Simulation summary

r2SCAN run on ScTi2Co2 (P4/mbm, #127) finished: average atomic basin volume of scandium from Bader analysis = 12.4 Å^3, average atomic basin volume of titanium from Bader analysis = 11.4 Å^3, average atomic basin volume of cobalt from Bader analysis = 20.1 Å^3
r2SCAN run on orthorhombic triiron boride (Pnma, #62) finished: average atomic basin volume of iron from Bader analysis = 10.4 Å^3, average atomic basin volume of boron from Bader analysis = 8.6 Å^3
r2SCAN+rVV10 run on TeSe (I4/mmm, #139) finished: average atomic basin volume of tellurium from Bader analysis = 28.1 Å^3, average atomic basin volume of selenium from Bader analysis = 26.4 Å^3
r2SCAN+U run on Mn2OF3 (Cmcm, #63) finished: average atomic basin volume of manganese from Bader analysis = 8.9 Å^3, average atomic basin volume of oxygen from Bader analysis = 14.1 Å^3, average atomic basin volume of fluorine from Bader analysis = 13.2 Å^3
r2SCAN run on AgSi23 (Pm-3n, #223) finished: average atomic basin volume of silver from Bader analysis = 20.5 Å^3, average atomic basin volume of silicon from Bader analysis = 21.2 Å^3
r2SCAN+U run on Mn6VO12 (R-3, #148) finished: average atomic basin volume of manganese from Bader analysis = 7.9 Å^3, average atomic basin volume of vanadium from Bader analysis = 6.1 Å^3, average atomic basin volume of oxygen from Bader analysis = 11.2 Å^3
r2SCAN+rVV10 run on ReP2H8Br6 (Fm-3m, #225) finished: average atomic basin volume of rhenium from Bader analysis = 15.0 Å^3, average atomic basin volume of phosphorus from Bader analysis = 9.7 Å^3, average atomic basin volume of hydrogen from Bader analysis = 8.5 Å^3, average atomic basin volume of bromine from Bader analysis = 35.7 Å^3
r2SCAN run on Nb5Ru6Ga (C2/m, #12) finished: average atomic basin volume of niobium from Bader analysis = 13.0 Å^3, average atomic basin volume of ruthenium from Bader analysis = 17.9 Å^3, average atomic basin volume of gallium from Bader analysis = 12.1 Å^3